{"compound": "gaseous Ru(Me-amd)(CO)", "system": "name: carbonyl(N,N'-dimethylacetamidinato)ruthenium", "method": "G0W0@ωB97X-D3(BJ)//ωB97X-D3(BJ)", "remark": "not checked against measurements", "vertical ionization energy from occupied level 19 (counted from the HOMO, degenerate levels as one) [eV]": 14.6, "vertical ionization energy from occupied level 20 (counted from the HOMO, degenerate levels as one) [eV]": 15.6, "vertical ionization energy from occupied level 21 (counted from the HOMO, degenerate levels as one) [eV]": 16.2, "vertical ionization energy from occupied level 22 (counted from the HOMO, degenerate levels as one) [eV]": 17.3, "vertical ionization energy from occupied level 23 (counted from the HOMO, degenerate levels as one) [eV]": 17.8, "vertical ionization energy from occupied level 24 (counted from the HOMO, degenerate levels as one) [eV]": 21.1}
{"compound": "hydroxylated (0001) slab of wurtzite ZnO (bridging OH: 5.6 nm⁻²)", "system": "surface O atom (bonded to H and Zn; accepting 2 H bonds from O; 0.6 Å above the adsorbate-free surface's top heavy atom) beside intact adsorbed HCOOH, coverage 0.92 per nm²", "method": "HSE06 ΔSCF on r²SCAN+rVV10 geometries", "remark": "the slab has an unscreened polarization field; the slab's own field lowers the top's lines by roughly 0.2 eV against the substrate's; at best metastable, as a reacted form is lower; a bond of the surface opens", "O 1s core-level binding energy (CLBE, from the surface's pre-adsorption vacuum level, aligned to one measured peak) [eV]": 534.60, "O 1s relative binding energy (substrate line set to zero) [eV]": 1.49}
{"compound": "baddeleyite-type hafnium dioxide", "system": "(F_i + Ca_Hf) complex, net spin 1 μB at charge -2 and 0 μB at charge -3, in a metastable form at charge -2", "method": "HISS", "remark": "one charge is never the lowest (negative U); such values missed their lab check", "vertical luminescence energy for conduction-band electron capture, initial defect charge -2 [eV]": 2.37, "optical ionization energy (vertical) for electron detrapping from charge -3 [eV]": 5.85}
{"compound": "hydroxylated α-Al2O3(1-102), with 4.1 terminal OH and 4.1 bridging OH per nm², after adsorbing 4.9 HCl per nm²", "system": "1.22 nm² cell", "method": "HSE06//r²SCAN+rVV10", "remark": "the starting surface has a lower form", "highest occupied state of the slab's upper half relative to the vacuum level [eV]": -8.34, "LUMO level of the upper half of the slab relative to vacuum [eV]": -1.50}
{"compound": "the aqueous conversion of [Hf(C6H5O3)(OH)3(H2O)] (distorted octahedral, singlet, ligand bound by 1 carbonyl O and 1 phenolic O) to [Hf(C6H5O3)(OH)3(H2O)2] (pentagonal bipyramidal, singlet, ligand bound by 1 carbonyl O and 1 phenolic O)", "system": "balanced by liquid water; ligand, in any protonation state: maltolate", "method": "LC-ωPBE-D3(BJ)/SMD//B3LYP-D4 with no outer waters", "remark": "not checked against measurements", "ΔG°(25 °C) [kJ/mol]": 31.3}
{"compound": "adsorbate-free AlN(10-10)", "system": "ordered monolayer of the carboxylic acid C13H23F3O2 (R-COOH → RCOO* + H*, R = 12,12,12-trifluorododecyl, H* on a surface anion), 3.24 molecules per nm², 1 per cell", "method": "rev-vdW-DF2", "remark": "this kind of calculation missed its lab check", "d_SAM (top uncoated-surface atom to top adsorbate atom, excl. H) [angstrom]": 12.9}
{"compound": "CH3CH2O adsorbed on Mo(110) precovered with 2.3 (EtCp) per nm²", "system": "1.75 nm² cell", "method": "RPBE//rev-vdW-DF2", "remark": "the same calculation in rev-vdW-DF2 missed its lab check on clean surfaces", "formation energy taking CH4(g), H2O(g) and H2(g) as reference states [eV]": 1.55}
{"compound": "α-cristobalite SiO2(101) with 4.9 single Si-OH groups per nm²", "system": "reaction O-H* + Ni(iPr-amd)2 → O-Ni(iPr-amd)* + HiPr-amd (first ligand exchange; iPr-amd = N,N'-diisopropylacetamidinato), 1.63 nm² cell", "method": "HSE06-D3(BJ)//r²SCAN+rVV10", "remark": "not checked against measurements; the path was followed in a higher electronic state", "reaction energy excluding product desorption (separated reactants to adsorbed products) [eV]": -1.70, "desorption energy of the gaseous product [eV]": 1.25}